{"compound": "Zn4B6O13", "space_group": "I-43m", "system": "temperature: 300", "method": "Boltzmann equation in PET-MAD, on a structure that the potential relaxed and DFT didn't", "average phonon linewidth-to-frequency ratio at 300 K from the Boltzmann transport equation with a machine-learned interatomic potential [%]": 0.83, "four-phonon scattering fraction for heat-carrying phonons at 300 K (BTE, MLIP) [%]": 3.9}
{"compound": "Sr7Pb3N2", "space_group": "Cmmm", "system": "temperature: 300", "method": "Boltzmann equation in PET-MAD, on a structure that the potential relaxed and DFT didn't", "average phonon linewidth-to-frequency ratio at 300 K from the Boltzmann transport equation with a machine-learned interatomic potential [%]": 3.49, "wave-like tunneling fraction of κ_L at 300 K from the Boltzmann transport equation with a machine learning potential [%]": 12.91, "four-phonon scattering fraction for heat-carrying phonons at 300 K (BTE, MLIP) [%]": 8.4, "phonon mean free path at 50% cumulative lattice thermal conductivity at 300 K (BTE, machine-learning potential) [nm]": 4.6}